Calculated properties

rhombohedral ZnAu2Ba (R-3m, No. 166) / DFT (r2SCAN) / theoretical band gap 0.00 eV
orthorhombic ZrAgYS4 (Imma, No. 74) / hybrid DFT (HSE06) / theoretical band gap 1.45 eV
cubic AlFe10B3 (Fm-3m, No. 225) / DFT (r2SCAN) / theoretical band gap 0.00 eV
monoclinic Np3Li2NaSe6 (C2/m, No. 12) / DFT (r2SCAN) / theoretical band gap 0.71 eV